Y₅Ge₄(100) (Cmce, no. 64) was studied in DFT-r2SCAN, where its surface energy equals 1.10 J/m^2.
LuHgHf₂N₂(202̄3) (P6₃/mmc, no. 194) was studied in DFT-r2SCAN, where its surface energy equals 1.80 J/m^2.
Within DFT-HSE06, Sn₃SiS₈ (C2/m, no. 12) is found to have a theoretical direct gap Eg^dir of 1.98 eV and a theoretical band-gap energy (incl. SOC) of 1.93 eV.
An arsenic-on-selenium substitution (As_Se) in AgCd₂AlSe₄ (I4̄2m, no. 121) was studied in r2SCAN+rVV10, against HSE06's band edges, where its depth of the deepest CTL from the closest band edge equals 0.84 eV, its acceptor transition level relative to the valence band maximum equals 1.02 eV, its classical capture barrier height in the configuration coordinate diagram equals 0.39 eV and its E_peak of the acceptor emission equals 0.60 eV.
Ag3SBr (Cmcm) was studied in r2SCANh, where its volume equals 22.6 Å³/atom.
InVO₄ (indium vanadate) (Cmcm, no. 63) was studied in an optimally tuned hybrid (PBE-based, with a spin-orbit correction), where its theoretical difference between the minimum direct gap and the fundamental gap with the optimally tuned hybrid functional equals 0.00 eV.
Within DFT-r2SCAN, anglesite (lead sulfate) is found to have an ε∞ (r2SCAN) of 3.52.
Within r2SCAN+rVV10, a neutral vacancy on the selenium sublattice (V_Se) in Sr₂TeSe (R3̄m, no. 166) is found to have a total magnetic moment change ΔM upon vacancy formation of 0.00 μ_B.
Cu₂Mg₇Zn₁₉Te₂₇ (Imm2, no. 44) was studied in DFT-r2SCAN, where its volume equals 29.1 Å³/atom.
Within DFT-r2SCAN, Co₂NiPt₃ (P2₁/m, no. 11) is found to have a theoretical energy gap of 0.00 eV.
Within DFT-r2SCAN, NiGa₃(101̄0) (P3̄m1, no. 164) (no spin) is found to have an E_vac − EF of 4.27 eV.
Within DFT-r2SCAN, PbHf₃N₂ (P6₃/mmc, no. 194) is found to have a magnetic moment per atom of 0.00 μB per atom.